Simulation summary

rev-vdW-DF2 run on solid Co(C7H10N2)2(C8H5F3NO)2 (C7H10N2 has SMILES CN(C)c1ccncc1, C8H5F3NO has SMILES [O-]C(=Cc1ccccn1)C(F)(F)F), molecular crystal, space group P-1, 1 formula unit per primitive cell (remark: this method missed its lab check on differences between like compounds; a free molecule has an imaginary mode; this functional's sublimation energies depend on the pseudopotentials) finished: heat of sublimation at 298 K = 223.9 kJ mol⁻¹
r²SCAN-D4//rev-vdW-DF2 run on solid C12H27S3Sb (SMILES CC(C)(C)[S][Sb]([S]C(C)(C)C)[S]C(C)(C)C), molecular crystal, space group P63, 2 formula units per primitive cell, an ordered model of a disordered crystal (remark: the same calculation in rev-vdW-DF2 missed its lab check on differences between like compounds) finished: heat of sublimation at 298 K = 106.7 kJ mol⁻¹
rev-vdW-DF2 run on the sublimation 1/2 Fe2(C4H14NSi2)4(s) → FeC8H28N2Si4(g) (C4H14NSi2 has SMILES C[SiH](C)[N-][SiH](C)C), molecular crystal, space group P-1, 1 formula unit per primitive cell (remark: this method missed its lab check on differences between like compounds; the crystal's bond lengths may be wrong, to judge by measurements; this functional's sublimation energies depend on the pseudopotentials) finished: heat of sublimation at 298 K = 182.3 kJ mol⁻¹
rev-vdW-DF2 run on solid Mg(C8H20N2)(hfac)2 (C8H20N2 has SMILES CCN(CC)CCN(C)C), molecular crystal, space group P21/c, 4 formula units per primitive cell, an ordered model of a disordered crystal (remark: this method missed its lab check on differences between like compounds; this functional's sublimation energies depend on the pseudopotentials) finished: heat of sublimation at 298 K = 117.1 kJ mol⁻¹